First-principles data

## half-Heusler ScNiBi (F-43m)
DFT-HSE06 results
theoretical E_gap: 0.28 eV

## fcc Co
revPBE results
bulk elastic modulus: 186 GPa
experimental value: bulk modulus 187 GPa (fcc)